DFT results

diamond cubic Si [Fd-3m], aluminum–cobalt complex (Al<sub>Si</sub>–Co<sub>i</sub>), charge 0, spin 1, about C3v symmetry, nucleus: Co with 1 Al at 2.42 Å and 9 Si at 2.47 to 2.77 Å, part of the defect and with the most spin / PBEsol on HSE06 geometries / Voronoi spin population of the atom: 1.288 electrons
gaseous Ni(NH2)2⁺, cation of: diamidonickel / ωB97M-V//ωB97X-D3(BJ) (remark: a ground state's spin is unsure; spin-contaminated) / ground-state multiplicity: 2